First-principles data

Q: What does r2SCAN give for monoclinic PdSbO$_{4}$ (P2$_{1}$/c)?
A: The atomic volume is 12 Å³ per atom.